Computed values

tetragonal SnSi2CGe2 (100) (I-4m2), 5.5 Å thick film by WC (remark: doubtful) → density of states N(E) averaged over approximately E_F ± 0.2 eV 0.482 states/eV per atom
VNbSe4 (P21/c), (001) surface, 8.6 Å film by r2SCAN meta-GGA → density of states N(E) averaged over approximately E_F ± 0.2 eV 0.394 states/eV per atom, spin polarization near E_F 23.28 %, highest spin moment of any atom 1.549 μB
cubic AlFe3 (Fm-3m) by WC → density of states N(E) averaged over approximately E_F ± 0.2 eV 0.905 states/eV per atom, ⟨v_F⟩ 2.485 10⁵ m/s, spin polarization near E_F -46.81 %, highest spin moment of any atom 2.397 μB [measured: ordered moment 2.2 μB (for Fe, Fe site with eight Fe neighbours)]
B31 NiSi by r2SCAN meta-GGA → density of states N(E) averaged over approximately E_F ± 0.2 eV 0.263 states/eV per atom
orthorhombic NiCoMo2 (110) (Pmmm), 6.5 Å thick film by DFT-LDA → density of states N(E) averaged over approximately E_F ± 0.2 eV 1.262 states/eV per atom
TiVO4 (Cmmm) by DFT (PBE) → density of states N(E) averaged over approximately E_F ± 0.2 eV 0.465 states/eV per atom, spin polarization near E_F 99.71 %, highest spin moment of any atom 0.910 μB
trigonal WTaN2 (11-20) (P3m1), 9.1 Å thick film by DFT (PBEsol) → density of states N(E) averaged over approximately E_F ± 0.2 eV 0.428 states/eV per atom
hexagonal FeCo (11-20) (P-6m2), 6.2 Å thick film by DFT (PBE) (remark: doubtful) → density of states N(E) averaged over approximately E_F ± 0.2 eV 1.098 states/eV per atom, spin polarization near E_F -72.54 %
tetragonal Cr2Nb2CN (P4mm) by DFT (PBE) → density of states N(E) averaged over approximately E_F ± 0.2 eV 0.435 states/eV per atom
monoclinic CuNiSe2S2 (110) (P2/m), 8.7 Å thick film by DFT (PBEsol) → density of states N(E) averaged over approximately E_F ± 0.2 eV 0.594 states/eV per atom
trigonal PtSeTe (P3m1), two-dimensional structure, 2 monolayers by DFT-LDA → density of states N(E) averaged over approximately E_F ± 0.2 eV 0.242 states/eV per atom
monoclinic InCuTe2 (C2/m) by DFT (PBE) → density of states N(E) averaged over approximately E_F ± 0.2 eV 0.659 states/eV per atom, ⟨v_F⟩ 5.728 10⁵ m/s
MnP-type PdSi (Pnma), (001) surface, 15.2 Å film by DFT (PBE) → density of states N(E) averaged over approximately E_F ± 0.2 eV 0.370 states/eV per atom
orthorhombic ZrSrTe6 (Amm2), two-dimensional structure, 1-layer-thick film by vdW-DF-C09 → density of states N(E) averaged over approximately E_F ± 0.2 eV 0.369 states/eV per atom
orthorhombic MoW2 (Cmmm) by PW91 → density of states N(E) averaged over approximately E_F ± 0.2 eV 0.535 states/eV per atom
Ag2NiSn (P4/nmm), (100) surface, 4.2 Å film by DFT (PBEsol) → density of states N(E) averaged over approximately E_F ± 0.2 eV 0.578 states/eV per atom
orthorhombic PdPtGeSi (100) (Pmn21), 5.4 Å thick film by DFT (PBE) → density of states N(E) averaged over approximately E_F ± 0.2 eV 0.478 states/eV per atom
tetragonal Hg2Mg (100) (I4/mmm), 3.9 Å thick film by DFT (PBE) (remark: doubtful) → density of states N(E) averaged over approximately E_F ± 0.2 eV 0.411 states/eV per atom
AlHf, (11-20)-oriented film, ≈8 Å thick, Al → Lu substitution at the outermost Al sites by DFT (PBEsol) (remark: doubtful) → density of states N(E) averaged over approximately E_F ± 0.2 eV 1.027 states/eV per atom
orthorhombic NiCoGeSi (010) (Pmc21), 11.6 Å thick film by DFT (PBE) → density of states N(E) averaged over approximately E_F ± 0.2 eV 0.377 states/eV per atom
orthorhombic SnAg3 (100), 4.9 Å thick film by r²SCAN+D3(BJ)+SOC → density of states N(E) averaged over approximately E_F ± 0.2 eV 0.496 states/eV per atom
Li2RuSb2 (Cmcm) by DFT-LDA → density of states N(E) averaged over approximately E_F ± 0.2 eV 0.452 states/eV per atom
HfTiN (Cmmm), (010) surface, 11.2 Å film by DFT (PBE) → density of states N(E) averaged over approximately E_F ± 0.2 eV 0.821 states/eV per atom
trigonal Sn6CuAu5 (10-10) (P-3m1), 7.5 Å thick film by DFT (PBEsol) → density of states N(E) averaged over approximately E_F ± 0.2 eV 0.563 states/eV per atom
AlCu (R-3m), (10-10) surface, 5.6 Å film by DFT (PBEsol) → density of states N(E) averaged over approximately E_F ± 0.2 eV 0.372 states/eV per atom
1T-TiSe2 (P-3m1), sheet, 1 layer by r²SCAN+D3(BJ) → density of states N(E) averaged over approximately E_F ± 0.2 eV 0.267 states/eV per atom
AuAg (R-3m) by WC → density of states N(E) averaged over approximately E_F ± 0.2 eV 0.282 states/eV per atom, ⟨v_F⟩ 13.23 10⁵ m/s
ThPd (Pnma), (001) surface, 5.8 Å film by DFT (PBEsol) → density of states N(E) averaged over approximately E_F ± 0.2 eV 1.399 states/eV per atom
W2MoGeSi5 (Cm), (010) surface, 9.1 Å film by r²SCAN+SOC → density of states N(E) averaged over approximately E_F ± 0.2 eV 0.459 states/eV per atom
tetragonal CuHfGe (I4/mmm) by DFT-LDA → density of states N(E) averaged over approximately E_F ± 0.2 eV 0.276 states/eV per atom
rhombohedral Hf2CN (11-20) (R-3m), 6.4 Å thick film by r2SCAN meta-GGA → density of states N(E) averaged over approximately E_F ± 0.2 eV 0.461 states/eV per atom
monoclinic FeNb4Se8 (C2/m), two-dimensional structure, 1-layer-thick film by PBE+D3(BJ) → density of states N(E) averaged over approximately E_F ± 0.2 eV 0.423 states/eV per atom